crystal & symmetry & case & functional & remark & net spin magnetisation per cell [μB] \\
\hline
CoRh7 & Fm-3m & neutral cobalt-on-rhodium antisite (next to 2 Co and 10 Rh), 32-atom supercell & r2SCAN & not the ground state; doubtful & 17.93 \\